DFT results

hydroxylated wurtzite ZnO(0001) (5.6 bridging OH/nm²), surface Zn atom (bonded to 4 O; 1.3 Å below the adsorbate-free surface's top heavy atom; one of 2 alike) beside the adsorbed product of the step O-SnMe3* + H2O → O-SnMe2(OH)* + CH4 (earlier: SnMe4 binds at O-H and loses Me as CH4), coverage 0.92 per nm² / r²SCAN ΔSCF on r²SCAN+rVV10 geometries (remark: its lab check passed, but had no case like this; the slab has an unscreened polarization field; the product may have lower forms) / Zn 2p3/2 XPS shift due to final-state effects, measured from the substrate's own peak 0.10 eV